Computed values

| Crystal | System | Functional | Remark | Result |
|---|---|---|---|---|
| clean copper (111) surface | ordered monolayer of the thiol C11H22S (R-SH → RS* + ½ H2, R = undec-10-enyl) | optB88-vdW on rev-vdW-DF2 geometries | this kind of calculation missed its lab check; without the metal adatoms that real thiolates bind | grafting density σ with minimum energy per molecule (σ = 3.64, 4.55 or 5.21) 4.55 molecules/nm² |
| bare monoclinic HfO2(-111) substrate | ordered monolayer of the phosphonic acid C8H19O3P (R-PO(OH)2 → RPO3H* + H*, R = octyl, H* on a surface anion) | rev-vdW-DF2 | this kind of calculation missed its lab check; at one density or more, a proton has passed between the heads, so the equation gives their average form; at one density or more, protons moved, so the layer isn't quite the equation's product | more stable of the coverages 2.29 and 4.58 by energy per molecule 2.29 molecules/nm² |